First-principles data

Task: estimate the HSE06 ΔSCF on r²SCAN geometries result for the N–H complex (N(O)–H(i)) in hafnon (HfSiO4) (charge 0, atom: Hf with 7 O at 2.09 to 2.31 Å, 1 N at 2.17 Å and 1 H at 2.40 Å, 2.2 Å from the defect) (remark: such values missed their lab check, which had only other elements; the frozen core may make Hf's shifts 10 to 20% too large).
Answer: binding-energy shift of the Hf 4f photoemission peak from its position in the defect-free material -0.22 eV

Task: estimate the HSE06 ΔSCF on r²SCAN geometries result for an O interstitial (O(i)) in monoclinic HfO2 (charge -2, atom: Hf with 8 O at 2.05 to 2.36 Å, 2.1 Å from the defect) (remark: such values missed their lab check, which had only other elements; the frozen core may make Hf's shifts 10 to 20% too large).
Answer: binding-energy shift of the Hf 4f photoemission peak from its position in the defect-free material -0.67 eV

Q: What does r²SCAN ΔSCF on HSE06 geometries give for a Hf atom (bonded to 7 O at 2.03 to 2.28 Å; 6.4 Å into the orthorhombic HfO2 from the interface) in a stack of layer of (100)-oriented o-HfO2 with an amorphous Al2O3 underlayer (remark: atoms' shifts narrowly missed their lab check; one small model of the interface; the frozen core made Hf's shifts 21% too large in test molecules)?
A: The ΔEB(Hf 4f) relative to the average in the orthorhombic HfO2 interior is 0.04 eV.